| Crystal | System | Functional | Remark | Result |
|---|---|---|---|---|
| baddeleyite-type HfO2 | Ta–La defect pair (Ta_Hf–La_Hf), most favourable atomic arrangement for each defect charge | HSE06 | the supercell may bias an open shell's anisotropy; not checked against measurements | slope of defect formation energy vs. (001) biaxial tensile strain, charge state -1, Fermi level at VBM -249 meV/%; slope of defect formation energy vs. tensile strain, uniaxial stress along [100], charge -1, Fermi level at the valence band edge -114 meV/% |
| beta-N4Si3 | Fe in an interstitial position, most favourable atomic arrangement for each defect charge | HSE06 | the supercell may bias an open shell's anisotropy; not checked against measurements | slope of the defect formation energy versus biaxial strain in the (001) plane (tensile positive) for charge state 0 36 meV/%; ∂E_form/∂ε for [100] uniaxial loading with free lateral relaxation, tensile strain positive, charge 0 10 meV/% |
| m-O2Zr | Sc–Cl defect pair (Sc_Zr–Cl_O), most favourable atomic arrangement for each defect charge | r²SCAN | the supercell may bias an open shell's anisotropy; unreliable, as a carrier is only weakly bound; not checked against measurements | slope of defect formation energy vs. (001) biaxial tensile strain, charge state -1, Fermi level at VBM -218 meV/%; slope of defect formation energy vs. tensile strain, uniaxial stress along [100], charge -1, Fermi level at the valence band edge -60 meV/% |
| alpha-Al2O3 | Zr–Ca defect pair (Zr_Al–Ca_Al), most favourable atomic arrangement for each defect charge | DD-r2SCAN | the supercell may bias an open shell's anisotropy; not checked against measurements | slope of defect formation energy vs. (001) biaxial tensile strain, charge state -1, Fermi level at VBM -930 meV/%; slope of defect formation energy vs. tensile strain, uniaxial stress along [100], charge -1, Fermi level at the valence band edge -328 meV/% |
| rhombohedral perovskite AlLaO3 | Sc at the Al position, most favourable atomic arrangement for each defect charge | HSE06 | rough, as the host's stress is far from linear; the supercell may bias an open shell's anisotropy; not checked against measurements | slope of defect formation energy vs. (001) biaxial tensile strain, charge state +1, Fermi level at VBM -312 meV/%; strain derivative of the defect formation energy for uniaxial stress along [100] (tensile strain positive), charge state +1, EF at the VBM, minimum over defect orientations -75 meV/%; strain coefficient of the formation energy (tension positive) for uniaxial loading along [100] with free lateral relaxation, most positive over orientations, charge +1, Fermi level at EV -65 meV/% |